Computed values

## Al$_{6}$Co$_{5}$ [P-3m1]
r2SCAN results
shear modulus G: 107 GPa
Young's modulus of elasticity: 261 GPa

## Bi$_{4}$Pt$_{3}$Te$_{2}$ [P31m]
PBEsol results
shear modulus G: 19 GPa
Young's modulus of elasticity: 52 GPa

## Th$_{4}$MnO$_{4}$Se$_{5}$ [C2/m]
r2SCAN results
shear modulus G: 36 GPa
Young's modulus of elasticity: 88 GPa

## BiNb$_{5}$ [Cmmm]
r2SCAN results
shear modulus G: 36 GPa
Young's modulus of elasticity: 102 GPa

## Ir$_{2}$Mn [Cmcm]
r2SCAN results
shear modulus G: 117 GPa
Young's modulus of elasticity: 302 GPa

## Tc$_{2}$NbGe [Fm-3m]
r2SCAN results
shear modulus G: 98 GPa
Young's modulus of elasticity: 261 GPa

## CrVGeC [P-3m1]
r2SCAN results
shear modulus G: 102 GPa
Young's modulus of elasticity: 255 GPa

## Pd$_{5}$Mn [P-62m]
r2SCAN results
shear modulus G: 52 GPa
Young's modulus of elasticity: 142 GPa

## GaSiSe$_{3}$ [R-3]
r2SCAN+rVV10 results
shear modulus G: 20 GPa
Young's modulus of elasticity: 51 GPa

## IrNdSi$_{3}$ [I4mm]
r2SCAN results
shear modulus G: 70 GPa
Young's modulus of elasticity: 179 GPa

## Sn$_{5}$Se$_{6}$ [C2/m]
r2SCAN+rVV10 results
shear modulus G: 22 GPa
Young's modulus of elasticity: 56 GPa

## ZnAg$_{2}$SiSe$_{4}$ [Pc]
r2SCAN+rVV10 results
shear modulus G: 16 GPa
Young's modulus of elasticity: 45 GPa

## Ga$_{2}$Pd$_{3}$La$_{2}$ [Cmcm]
r2SCAN results
shear modulus G: 15 GPa
Young's modulus of elasticity: 44 GPa

## InScS$_{3}$ [P-1]
r2SCAN+rVV10 results
shear modulus G: 18 GPa
Young's modulus of elasticity: 46 GPa

## Ni$_{4}$Nb$_{4}$TaP$_{4}$ [I4/m]
r2SCAN results
shear modulus G: 122 GPa
Young's modulus of elasticity: 310 GPa

## Zr5Sb3N [P63/mcm]
r2SCAN results
shear modulus G: 66 GPa
Young's modulus of elasticity: 169 GPa

## Pd2AuBi [Fm-3m]
r2SCAN+rVV10 results
shear modulus G: 24 GPa
Young's modulus of elasticity: 69 GPa

## Sn$_{2}$Zr$_{3}$ [P4/mbm]
r2SCAN results
shear modulus G: 67 GPa
Young's modulus of elasticity: 167 GPa

## Co$_{15}$SnC$_{16}$O$_{48}$ [R-3]
r2SCAN+U results
shear modulus G: 55 GPa
Young's modulus of elasticity: 145 GPa

## Ir$_{3}$PrB$_{2}$ [P6/mmm]
r2SCAN results
shear modulus G: 74 GPa
Young's modulus of elasticity: 199 GPa

## WCaO$_{4}$ [I4$_{1}$/a]
r2SCAN+rVV10 results
shear modulus G: 39 GPa
Young's modulus of elasticity: 103 GPa
experimental value: shear modulus = 37 GPa, Young's modulus = 96 GPa

## TaUC$_{2}$ [I4$_{1}$/amd]
r2SCAN+rVV10 results
shear modulus G: 97 GPa
Young's modulus of elasticity: 259 GPa

## Al$_{3}$Ni$_{2}$La [P6/mmm]
r2SCAN results
shear modulus G: 64 GPa
Young's modulus of elasticity: 161 GPa

## GaCuTeS [Cc]
r2SCAN+rVV10 results
shear modulus G: 33 GPa
Young's modulus of elasticity: 86 GPa

## Ce2Ru3Ir3B4 [P2/m]
r2SCAN results
shear modulus G: 141 GPa
Young's modulus of elasticity: 355 GPa

## Y$_{2}$N [R-3m]
r2SCAN results
shear modulus G: 31 GPa
Young's modulus of elasticity: 82 GPa

## MoSn$_{7}$O$_{16}$ [C2]
PBEsol results
shear modulus G: 79 GPa
Young's modulus of elasticity: 206 GPa

## Ti$_{15}$ScN$_{8}$ [Imm2]
r2SCAN results
shear modulus G: 127 GPa
Young's modulus of elasticity: 317 GPa

## BiPd$_{6}$Mn [P4/mmm]
r2SCAN results
shear modulus G: 45 GPa
Young's modulus of elasticity: 124 GPa

## Ru$_{2}$MgSb [Fm-3m]
PBEsol results
shear modulus G: 104 GPa
Young's modulus of elasticity: 263 GPa

## Be$_{2}$MnSi [I-4m2]
r2SCAN results
shear modulus G: 145 GPa
Young's modulus of elasticity: 330 GPa

## MnFeAs [P-62m]
r2SCAN results
shear modulus G: 48 GPa
Young's modulus of elasticity: 121 GPa